First-principles data

Q: What does r2SCAN give for monoclinic GeS2Se3Y6 (space group #12)?
A: The ρλ figure of merit along the worst transport axis is 26.2 ×10⁻¹⁶ Ω m².

Q: What does r2SCAN give for orthorhombic Ca3Ge7Ni2 (space group #65)?
A: The ρλ figure of merit along the worst transport axis is 28.0 ×10⁻¹⁶ Ω m².

Task: estimate the r2SCAN result for monoclinic Ba2Hg3Sn (space group #8).
Answer: ρλ figure of merit along the worst transport axis 62.8 ×10⁻¹⁶ Ω m²

Task: estimate the r2SCAN+rVV10 result for monoclinic IrNb3S8 (space group #15).
Answer: ρλ figure of merit along the worst transport axis 298 ×10⁻¹⁶ Ω m²